Simulation summary

ZrAu<sub>9</sub> (C2/m, monoclinic); r2SCAN; shear modulus 28.5 GPa; Young's modulus 80.6 GPa; Poisson ratio 0.41; density 17.3 g/cm³; hydrostatic bulk modulus 152 GPa; universal anisotropy index 0.90
Mg2PdIn (P4/mmm); r2SCAN; shear modulus 29.3 GPa; Young's modulus 76.4 GPa; Poisson ratio 0.30; density 5.90 g/cm³; hydrostatic bulk modulus 64.8 GPa; universal anisotropy index 1.7
Ti<sub>2</sub>TaAl<sub>5</sub> (I4/mmm, tetragonal); r2SCAN; shear modulus 83.0 GPa; Young's modulus 205 GPa; Poisson ratio 0.24; density 5.40 g/cm³; hydrostatic bulk modulus 131 GPa; universal anisotropy index 0.64
HfZrGa (Fmmm); r2SCAN; shear modulus 65.8 GPa; Young's modulus 167 GPa; Poisson ratio 0.27; density 9.43 g/cm³; hydrostatic bulk modulus 118 GPa; universal anisotropy index 0.44
La<sub>2</sub>B<sub>3</sub>C<sub>2</sub> (P2/m, monoclinic); r2SCAN; shear modulus 39.0 GPa; Young's modulus 102 GPa; Poisson ratio 0.31; density 5.32 g/cm³; hydrostatic bulk modulus 75.5 GPa; universal anisotropy index 19
LaRh<sub>2</sub>SbAs (P4/nmm, tetragonal); r2SCAN; shear modulus 47.8 GPa; Young's modulus 128 GPa; Poisson ratio 0.34; density 8.87 g/cm³; hydrostatic bulk modulus 129 GPa; universal anisotropy index 0.21
LaCo<sub>4</sub>Ge<sub>4</sub> (I4/m, tetragonal); r2SCAN; shear modulus 50.2 GPa; Young's modulus 131 GPa; Poisson ratio 0.31; density 7.87 g/cm³; hydrostatic bulk modulus 114 GPa; universal anisotropy index 1.7
La<sub>2</sub>NiGeN (P2<sub>1</sub>/m, monoclinic); r2SCAN; shear modulus 35.7 GPa; Young's modulus 94.4 GPa; Poisson ratio 0.32; density 6.72 g/cm³; hydrostatic bulk modulus 87.4 GPa; universal anisotropy index 0.51
Y<sub>2</sub>Pd<sub>4</sub>AlSn (P-3m1, trigonal); r2SCAN; shear modulus 38.8 GPa; Young's modulus 105 GPa; Poisson ratio 0.35; density 7.98 g/cm³; hydrostatic bulk modulus 113 GPa; universal anisotropy index 0.11
ZrV<sub>2</sub>Ga<sub>4</sub> (I4/mmm, tetragonal); r2SCAN; shear modulus 94.9 GPa; Young's modulus 227 GPa; Poisson ratio 0.20; density 7.21 g/cm³; hydrostatic bulk modulus 125 GPa; universal anisotropy index 0.32
Ni<sub>9</sub>GaSi<sub>2</sub> (P4/mmm, tetragonal); r2SCAN; shear modulus 112 GPa; Young's modulus 288 GPa; Poisson ratio 0.29; density 8.52 g/cm³; hydrostatic bulk modulus 227 GPa; universal anisotropy index 0.33
C<sub>6</sub>H<sub>10</sub>N<sub>8</sub>O<sub>8</sub>Zn<sub>3</sub> (P2<sub>1</sub>/c, monoclinic); r2SCAN+rVV10; shear modulus 13.1 GPa; Young's modulus 34.1 GPa; Poisson ratio 0.30; density 2.45 g/cm³; hydrostatic bulk modulus 22.3 GPa; universal anisotropy index 7.6
Ta5Si3N (P63/mcm); r2SCAN; shear modulus 134 GPa; Young's modulus 339 GPa; Poisson ratio 0.27; density 12.9 g/cm³; hydrostatic bulk modulus 240 GPa; universal anisotropy index 0.05
Ge<sub>2</sub>SiSe<sub>6</sub> (C2/c, monoclinic); r2SCAN+rVV10; shear modulus 14.8 GPa; Young's modulus 36.6 GPa; Poisson ratio 0.24; density 4.48 g/cm³; hydrostatic bulk modulus 22.4 GPa; universal anisotropy index 2.3
Ta<sub>4</sub>Nb<sub>3</sub>V (P4/mmm, tetragonal); r2SCAN; shear modulus 52.9 GPa; Young's modulus 145 GPa; Poisson ratio 0.37; density 12.4 g/cm³; hydrostatic bulk modulus 180 GPa; universal anisotropy index 0.08
La3Ag2In2 (C2/m); r2SCAN; shear modulus 20.7 GPa; Young's modulus 54.7 GPa; Poisson ratio 0.32; density 6.90 g/cm³; hydrostatic bulk modulus 49.5 GPa; universal anisotropy index 0.65
Au<sub>2</sub>CuSn (R3m, rhombohedral); r2SCAN; shear modulus 7.9 GPa; Young's modulus 23.2 GPa; Poisson ratio 0.46; density 12.6 g/cm³; hydrostatic bulk modulus 101 GPa; universal anisotropy index 16
NiPt2Si4 (R-3m); r2SCAN; shear modulus 48.1 GPa; Young's modulus 132 GPa; Poisson ratio 0.37; density 8.93 g/cm³; hydrostatic bulk modulus 175 GPa; universal anisotropy index 2.5
Sr2In3Bi3 (Pmmm); r2SCAN+rVV10; shear modulus 18.1 GPa; Young's modulus 47.2 GPa; Poisson ratio 0.31; density 7.92 g/cm³; hydrostatic bulk modulus 40.5 GPa; universal anisotropy index 0.40
Ni<sub>2</sub>Rh<sub>3</sub>Pt<sub>4</sub> (C2/m, monoclinic); r2SCAN; shear modulus 105 GPa; Young's modulus 274 GPa; Poisson ratio 0.31; density 16 g/cm³; hydrostatic bulk modulus 240 GPa; universal anisotropy index 0.48
V4Mn3Fe (Pmmm); r2SCAN; shear modulus 86.2 GPa; Young's modulus 200 GPa; Poisson ratio 0.16; density 6.63 g/cm³; hydrostatic bulk modulus 98.5 GPa; universal anisotropy index 0.00
Y2Pt4ZnAl3 (P-4m2); r2SCAN; shear modulus 36.0 GPa; Young's modulus 99.6 GPa; Poisson ratio 0.38; density 10.1 g/cm³; hydrostatic bulk modulus 140 GPa; universal anisotropy index 1.7
Hf<sub>2</sub>Mn<sub>3</sub>Al (R-3m, rhombohedral); r2SCAN; shear modulus 88.6 GPa; Young's modulus 204 GPa; Poisson ratio 0.15; density 9.32 g/cm³; hydrostatic bulk modulus 96.6 GPa; universal anisotropy index 0.05
uranium monobismuthide (UBi) (R-3m, rhombohedral); r2SCAN+rVV10; shear modulus 30.0 GPa; Young's modulus 76.6 GPa; Poisson ratio 0.28; density 11.2 g/cm³; hydrostatic bulk modulus 56.1 GPa; universal anisotropy index 3.3; vs measured: UBi (sodium chloride structure, Fm-3m): density = 11.52 g/cm³